Calculated properties

Mo(NH3)(CO)2* → Mo(CO)2* + NH3* on the Mo/N-terminated β-Mo2N(001) surface / r2SCAN+rVV10//rev-vdW-DF2 (remark: the same calculation in rev-vdW-DF2 missed its lab check; the surface itself rearranges) / activation barrier from the adsorbed reactant 1.39 eV
SiMe4 adsorbed on a free monolayer of MoS2, undissociated, 0.72 molecules/nm² / r2SCAN+rVV10 (remark: not checked against measurements) / adsorption energy (negative if bound) -0.34 eV
the gas-phase reaction WF6 + SiH3NHSiH3 → W(N(SiH3)2)F5 + HF, second reactant: a molecular model of an imide bridge; surface modeled: silicon nitride / transition-state theory with Eckart tunneling on CCSD(T)//ωB97X-D3(BJ) (remark: not checked against measurements; its basis overbinds saddles with such heavy atoms, so the barrier is probably too low) / log10 of the rate constant in cm³ molecule⁻¹ s⁻¹ (100 °C, high-pressure limit) -30.1 / log10 of the rate constant in cm³ molecule⁻¹ s⁻¹ (200 °C, high-pressure limit) -27.0 / log10 of the rate constant in cm³ molecule⁻¹ s⁻¹ (300 °C, high-pressure limit) -24.9 / log10 of the rate constant in cm³ molecule⁻¹ s⁻¹ (400 °C, high-pressure limit) -23.4
α-PbO2 form of TiO2 co-doped on the Ti sublattice with 4 In and 4 Ta per 8 formula units, lowest-energy configuration found, zero stress / LDA (remark: the same calculation in r2SCAN+rVV10 missed its lab check; these methods wrongly put other TiO2 phases below rutile; the α-PbO2-type cell's phonons weren't tested) / energy relative to the rutile phase -138.9 meV per formula unit
CH2C(C)N on Si-terminated hexagonal MoSi2(10-11) / r2SCAN+rVV10//rev-vdW-DF2 (remark: the same calculation in rev-vdW-DF2 missed its lab check) / formation energy (against CH4(g), NH3(g) and H2(g)) 4.05 eV
N at the Σ5 (310)[001] symmetric tilt grain boundary in bcc Mo, interstitial, 6.37 solute atoms per nm² / LAK + Landauer transport (remark: the same calculation in r2SCAN missed its lab check on pure metals' clean boundaries) / specific resistance added to the clean boundary's 0.412 fΩ m² / specific resistance 1.11 fΩ m² / mean electron reflection probability 56.9 % / Landauer conductance per area 0.5106 ×10¹⁵ S/m²
silicon vacancy close to the Si(110)/SiO2 interface, d = 4.7 Å into Si from interface 1, 4 bonded Si neighbours / HISS (remark: one site in one model; a nearby site is lower; a lower state of another sort isn't counted; the same calculation in HSE06 missed its lab check) / effective correlation energy U (charge +1) 0.26 eV / effective correlation energy U (charge 0) 0.81 eV
MeSH adsorbed on Ir(111), with a quarter layer of O in fcc hollows (2×2), undissociated, 0.98 molecules/nm² / RPBE (remark: not checked against measurements) / adsorption energy (negative if bound) -0.77 eV